With PBE, we obtain for Mn2V4Si3Ge2 (Ibam, no. 72) a largest spin moment on one atom of 2.020 μB.
Calculations on SnGe2O6 (C222, no. 21) with HSE06@PBE yield a computed smallest direct gap of 4.558 eV.